First-principles data

r2SCAN+rVV10 gives a free-standing (111) film of 6 cation layers cut from polar orthorhombic (Pca21) HfO2 (polar axis c, 1×2 cell, with 2 × (OH⁻ added on the positive face and H⁺ added on the negative face), doped with 1 Si for Hf per 90 Å² cell, dopants in the outermost cation layer at the polarization's positive face) (remark: not checked against measurements) a mean bond-vector displacement upon doping in cation plane 1, counted from the positive polarization face of 0.49 Å, a mean bond-vector displacement upon doping in cation plane 2, counted from the positive polarization face of 0.15 Å, a mean bond-vector displacement upon doping in cation plane 3, counted from the positive polarization face of 0.04 Å, a mean bond-vector displacement upon doping in cation plane 4, counted from the positive polarization face of 0.02 Å, a mean bond-vector displacement upon doping in cation plane 5, counted from the positive polarization face of 0.00 Å and a mean bond-vector displacement upon doping in cation plane 6, counted from the positive polarization face of 0.00 Å.